PbGe3Si6 (space group Imm2, #44) was studied in PET-OMAD-S (machine-learned potential), where its lowest Γ-point phonon frequency excluding acoustic modes (imaginary reported as negative) equals 36.42 1/cm.